Simulation summary

Formula & Symmetry & Theory & Remark & Result \\
\hline
Fe15Cr2Sm2 & R-3m & DFT-r2SCAN & - & density 7.79 g/cm³; energy above competing phases 106 meV/atom; states at Fermi level 0.61 per eV per atom \\
ScBr2Cl & C2/m & Boltzmann equation in r²SCAN+rVV10 & - & share of the lattice thermal conductivity that is tunnelling between modes at 300 K by the Boltzmann equation in r2SCAN 6.00 %; ratio of the best direction's lattice thermal conductivity to the worst's at 300 K by the Boltzmann equation in r2SCAN 4.22; lattice thermal conductivity in r2SCAN with dispersion forces at 300 K in the worst direction 0.67 W/(m K); mean width of the phonons, as a share of their frequency, in r2SCAN with dispersion forces at 300 K 2.4 %; mean lattice thermal conductivity at 300 K by the Boltzmann equation in r2SCAN 1.93 W/(m K) \\
VMg30CaO32 & P4/mmm & r²SCAN+U & without scattering by spins & lattice thermal conductivity along a at 300 K by the Boltzmann equation in r2SCAN+U 29.33 W/(m K); lattice thermal conductivity along b at 300 K by the Boltzmann equation in r2SCAN+U 29.33 W/(m K); lattice thermal conductivity along c at 300 K by the Boltzmann equation in r2SCAN+U 28.45 W/(m K); lattice thermal conductivity in its best direction at 300 K by the Boltzmann equation in r2SCAN+U 29.33 W/(m K); mean lattice thermal conductivity with one isotope of each element at 300 K by the Boltzmann equation in r2SCAN+U 30.09 W/(m K) \\
BiY6O12 & R-3 & DFT-r2SCAN & - & net moment 0.05 μB per atom \\